rutile TiO₂ with 2 In_Ti and 1 V_O per 12-f.u. cell, lowest-energy configuration found, zero stress, space group Pm, axes of the ideal rutile cell with a ≤ b by PBEsol on r²SCAN+rVV10 geometries (remark: this method missed its lab check; the rutile cell can't hold a distortion that may lower it) => ε∞,aa 6.14, electronic dielectric constant ε∞ along b 6.14, c-axis electronic dielectric constant 6.87
4H-SiC (P63mc) with Ga on 2.08% of the C sites (1.0×10²¹ cm⁻³), periodic array of neutral dopants, site beside 4 Si (hexagonal), at the undoped r2SCAN lattice, site symmetry 3m, no spin-orbit coupling by HSE06 on r²SCAN geometries (remark: not checked against measurements; another form is close in energy, and other methods may prefer it; the valence band edge is ill-defined) => computed mean energy of the lowest minority-spin impurity band in the gap (above the valence band edge) 0.76 eV, computed bottom of the lowest minority-spin impurity band in the gap (above the valence band edge) 0.75 eV, computed top of the lowest minority-spin impurity band in the gap (above the valence band edge) 0.78 eV, lowest in-gap impurity-band occupancy (minority spin) 100 %, share on Ga of the lowest minority-spin impurity band in the gap 30 %, projected weight on the gallium dopant's neighbours of the lowest minority-spin impurity band in the band gap 26 %
CHNH* → CNH* + H* on the Mo/N-terminated β-Mo₂N(001) surface by rev-vdW-DF2 (remark: not checked against measurements; the program warned about an electronic state) => energy change of the surface reaction, each species adsorbed on its own 0.05 eV
gas-phase abstraction Rh(acac)(cod) + H → Rh(CH3C(O)CHC(CH2)O)(cod) + H2, acac: acetylacetonate, cod: 1,5-cyclooctadiene by ωB97M-V//ωB97X-D3(BJ) (remark: this method missed its lab check on transition metals' reaction enthalpies) => reaction enthalpy ΔHr (298 K) -35.5 kJ mol⁻¹, Gibbs free energy of reaction at 100 °C and 1 bar -42.7 kJ mol⁻¹, Gibbs free energy of reaction at 200 °C and 1 bar -45.1 kJ mol⁻¹, Gibbs free energy of reaction at 300 °C and 1 bar -47.8 kJ mol⁻¹, Gibbs free energy of reaction at 400 °C and 1 bar -50.5 kJ mol⁻¹
O vacancy capturing one H in amorphous Ga-Zn-O (Ga:Zn = 1:1), N = 4 sites, environment 1 Ga + 3 Zn, mean by hybrid DFT (HSE06) (remark: a learned potential made the glass; not checked against measurements) => H incorporation energy per atom in the vacancy, referenced to H₂ gas, charge +2 when empty and +1 when filled, Fermi level at the CBM (negative is favorable) -1.47 eV
H interstitial in amorphous InGaZnO₄, In–H–In bridge in charge state -1, bonds of 1.89 and 1.98 Å, min. H···O separation 2.57 Å by DFT (r2SCAN) (remark: a learned potential made the glass; this method's wavenumbers just missed their lab check) => largest harmonic wavenumber of the hydrogen vibrations 1342 cm-1, net atomic charge of H from Bader analysis -0.41 e
gaseous SnH3Ph, name: trihydrido(phenyl)tin by ωB97M-V//ωB97X-D3(BJ) (remark: not checked against measurements) => first vertical ionization energy 9.13 eV, ionization energy (adiabatic) 8.83 eV
elementary step SiCl₂I* + * → SiClI* + Cl* on TaSi₂(10-12) with Si termination by RPBE//rev-vdW-DF2 (remark: not checked against measurements) => energy change of the surface reaction, each species adsorbed on its own -0.05 eV
OH-terminated amorphous SiO₂ (4.1 OH nm⁻²), band of the bend of OH bonded to Si (mixed with the Si-O stretch of OH bonded to Si; one mode per cell) at the reacting site after the step O-H* + O-SiCl3* → (O)2SiCl2* + HCl (earlier: SiCl4 binds at O-H and loses Cl as HCl), simulation cell of 1.5 nm² by r²SCAN+rVV10 (remark: such values missed their lab check in r2SCAN+rVV10; one small patch, and a learned potential made the glass; the product may have lower forms) => ν̃_harm 927 cm-1
clean (0001) surface of ruthenium, reaction RuO4 → RuO3* + O* at a full inhibitor layer of pyridine (bound by pyridine → pyridine*; 2.5 per nm²), less one molecule per cell,, supercell area of 1.57 nm² by optB88-vdW//r²SCAN+rVV10 (remark: not checked against measurements; its electronic state is in doubt) => reaction energy from the separated reactants to the adsorbed products -5.06 eV
layered hexagonal AlN doped with 16.7 cat% Y, held flat, film constrained in plane to the (0001) net of the wurtzite phase, equibiaxial strain 0%, alloy modeled by one Al₄₀Y₈N₄₈ SQS by r²SCAN+rVV10 => average QTAIM atomic charge of Al 2.51 e, average QTAIM atomic charge of Y 1.95 e, average QTAIM atomic charge of N -2.42 e
process SiHBrI₂(g) + e⁻ → SiHI₂(g) + Br⁺(g) + 2e⁻ by ωB97M-V//ωB97X-D3(BJ) (remark: not checked against measurements) => Eth (thermochemical, 0 K) 15.44 eV
3rd TS for Si-O cleavage with HF₂⁻(aq) as the etching species and the SiF₃-OSiF₃ cluster standing in for SiO₂, 3 further explicit waters, etchant at 1 mol/L, associative path; at this point: Si-O breaks by B3LYP-D4/C-PCM => length of the Si–O bond to the leaving group 1.688 Å, magnitude of the unstable-mode frequency 50 cm-1
SiHCl adsorbed on Si-terminated PtSi(011) (axes b < a < c) by rev-vdW-DF2 => shortest bond from adsorbate Si to surface Si 2.44 Å, shortest Si–Pt bond length between adsorbate and surface 2.47 Å, d_Si–H of the adsorbed species 1.50 Å, d_Si–Cl of the adsorbed species 2.11 Å
Mo(CO)₆ (g) + 6 N₂O (g) = Mo (s) + 6 CO₂ (g) + 6 N₂ (g) by CCSD(T) with measured sublimation enthalpies => heat of reaction at 298 K (ΔH) -20.11 eV
an isolated pair of neutral Mn and Br atoms, lowest electronic state found, spin-unrestricted by scalar-relativistic r²SCAN => net number of unpaired electrons at 0.6 Å 2, net number of unpaired electrons at 0.7 Å 2, net number of unpaired electrons at 0.8 Å 0.00, net number of unpaired electrons at 0.9 Å 2, net number of unpaired electrons at 1 Å 2, net number of unpaired electrons at 1.1 Å 4
dissociative attachment process e + C₂H₅Br → H⁻ + CH₂BrCH₂ in the gas phase, parent molecule: bromoethane by CCSD(T)//ωB97X-D3(BJ) (remark: not checked against measurements) => Eth (thermochemical, 0 K) 3.50 eV
freestanding (0001)-oriented film of wurtzite AlN (P63mc, 6 cation layers thick), (2×2) surface cell of 33 Å², Cl⁻ added to the positive face and H⁺ to the negative face, 3 of each by r²SCAN+rVV10 (remark: not checked against measurements) => mean bond length of Cl bound to 1 cation (at the polarization's positive face) 2.19 Å, mean Bader charge of Cl bound to 1 cation (at the polarization's positive face) -0.81 e, mean cation–Cl bond length for 2-coordinate Cl on the positively polarized surface 2.37 Å, average Bader charge on Cl atoms bonded to 2 cations at the positively polarized surface -0.82 e, mean cation–N bond length for 4-coordinate N on the positively polarized surface 1.90 Å, average Bader charge on N atoms bonded to 4 cations at the positively polarized surface -2.40 e
SiH₃SiH₂ on the Si-terminated tetragonal MoSi₂(112) surface at an initial O coverage of 12.1 atoms/nm², A = 1.24 nm² by RPBE//rev-vdW-DF2 (remark: the same calculation in rev-vdW-DF2 missed its lab check on clean surfaces; the surface itself rearranges; the layer has a lower arrangement that the search missed; may include a further rebuilding of the surface) => E_f (vs. SiH₄(g), H₂(g)) 0.47 eV, change in adsorption energy relative to the clean surface (positive = weaker binding) 0.84 eV
a-InGaZnO (In:Ga:Zn = 1:3:2), Ga atom (bonded to 4 O; to 5 O without the defect; 2.32 Å from the defect) at an O vacancy (charge +2; the missing O was bonded to 3 Ga; nearest metals Ga at 2.3 Å, Ga at 2.6 Å, Ga at 2.8 Å, Ga at 2.8 Å and Zn at 2.9 Å) by HSE06 on r²SCAN geometries (remark: such values missed their lab check; a learned potential made the glass) => ⁷¹Ga quadrupole coupling constant (C_Q) 22.6 MHz
gas-phase dissociative electron attachment e⁻ + Ge(vinyl)4 → Ge(vinyl)3 + C2H3⁻ by PBE0-D3(BJ)//ωB97X-D3(BJ) (remark: not checked against measurements) => Eth (thermochemical, 0 K) 2.97 eV
HfO₂(-111) (monoclinic, hydroxylated, 2.3 terminal OH nm⁻² + 2.3 bridging OH nm⁻²), surface Hf atom (bonded to 7 O; 1.8 Å below the adsorbate-free surface's top heavy atom) beside reacted CF3COOH (split into C2F3O2 (on Hf) and H (on O)), coverage = 0.76/nm2 by PBEsol ΔSCF on r²SCAN+rVV10 geometries (remark: its lab check passed, but had no case like this; its calibration, in a metal, may not carry over; other products may be lower; less sure for a transition metal in a compound) => Hf 4f7/2 core-level binding energy (CLBE, from the surface's pre-adsorption vacuum level, aligned to one measured peak) 21.14 eV
gaseous TiH3, name: titanium trihydride by ωB97X-D3(BJ) => distance between the central Ti atom and a coordinating H atom 1.733 Å, H–Ti–H angle 120 deg
interstitial Mo atom in hydrogenated amorphous carbon (a-C:H) containing 36 at.% H, q = +2, midgap Fermi level, mean over the most stable site in each supercell by r²SCAN+rVV10 on r²SCAN geometries (remark: not checked against measurements; the glass is a bond-switching model; charge or spin leaves the guest in some cells) => dissolution energy relative to bulk Mo 5.43 eV, E_sol (ref. free Mo atom) -0.56 eV